Calculated properties

compound	case	theory	remark	ETS relative to the separated reactants [eV]	surface reaction barrier starting from the adsorbed state [eV]	shift of the transition-state energy by the inhibitor, inhibited less uninhibited surface, each at its best site [eV]
methylated amorphous SiO2 (a model of SiOCH), with 2.8 Si-CH3 and 1.4 OH per nm²	reaction Ru(tmm)(CO)3 → Ru(tmm)(CO)2* + CO (Ru(tmm)(CO)3 = tricarbonyl(trimethylenemethane)ruthenium) at a full inhibitor layer of pivalic acid (bound by tBuCOOH + OH* → C5H9O2* + H2O; 0.7 per nm²), 1.45 nm² cell	HSE06-D3(BJ)//r2SCAN+rVV10	not checked against measurements; a spectator ligand has slipped on or left its metal; from a constrained structure, not a true saddle; one patch of a glass that a learned potential made; the constraint may raise the top; the slab may have a lower form; the true top may be higher	1.77	2.40	0.62
Cu(111) (clean surface)	reaction HfCp(NMe2)3 → Hf(C5H5)(NMe2)2* + NMe2* (HfCp(NMe2)3 = (cyclopentadienyl)tris(dimethylamido)hafnium) at a full inhibitor layer of 1-hexyne (bound by BuCCH → C6H9* + ½ H2; 6.1 per nm²), A = 1.48 nm² per cell	rev-vdW-DF2//r2SCAN+rVV10	not checked against measurements; a surface atom is drawn up, over an unknown barrier; from a constrained structure, not a true saddle; its electronic state is in doubt	3.76	4.18	3.95